## Pt3TeS2Se3 in No. 156
rVV10 results
remark: without LO-TO splitting
maximum zone-center phonon frequency (no LO-TO splitting): 290 cm^-1

## Al2Zr in No. 191, [1-100] axis strained uniaxially by -1.5%
PBEsol results
remark: without LO-TO splitting
maximum zone-center phonon frequency (no LO-TO splitting): 423 cm^-1

## NbGaO4 in No. 216
r2SCAN results
remark: without LO-TO splitting
maximum zone-center phonon frequency (no LO-TO splitting): 1031 cm^-1

## CuC2P3 in Cmcm
r2SCAN+D3(BJ) results
remark: without LO-TO splitting
maximum zone-center phonon frequency (no LO-TO splitting): 1285 cm^-1

## AlAu2BSe4 in No. 82
PBEsol results
remark: without LO-TO splitting
maximum zone-center phonon frequency (no LO-TO splitting): 530 cm^-1

## Nb2Mn3Si in R-3m
PBEsol results
remark: without LO-TO splitting
maximum zone-center phonon frequency (no LO-TO splitting): 494 cm^-1

## Fe7Co2 in No. 162
PBEsol results
remark: doubtful: the cells may be in different spin or electronic states, so their differences needn't come from the stated change; without LO-TO splitting
maximum zone-center phonon frequency (no LO-TO splitting): 309 cm^-1

## Ti3O in No. 167
HSE06 results
remark: without LO-TO splitting
maximum zone-center phonon frequency (no LO-TO splitting): 544 cm^-1